DFT results

* interstitial H near the interface of GeO2 on Ge(111), 6.2 Å into the Ge from interface 1, bonded to 2 Ge at charge +1, bonded to 1 Ge at charge -1: HSE06 hybrid DFT (remark: one site in one model; a metastable level; this method missed its lab check; includes rebonding) vertical level above valence band of Ge (charge -1 to 0) -0.28 eV, relaxation energy after the vertical transition (charge -1 to 0) 0.41 eV, mass-weighted displacement ΔQ between the charge states (0/-1) 10.5 amu^½ Å